First-principles data

When bismuth tantalate [P2/c] is calculated with HSEsol (remark: doubtful), the mean electron mass is 1.25 electron masses. When Pt4Ni3PdAu4Ga4 [I4mm] is calculated with HSE06, the energy of formation is -0.4 eV per atom. We ran PET-OMAD-S (machine-learned potential) on Ruddlesden-Popper strontium orthostannate [I4/mmm] (-1% uniaxial strain parallel to [110]) and found that its volume is 15 Å³ per atom. When ZrNbZn6 [Cmmm] (ordered, space group Cmmm) is calculated with HSE06, the calculated band gap is 0.0 eV.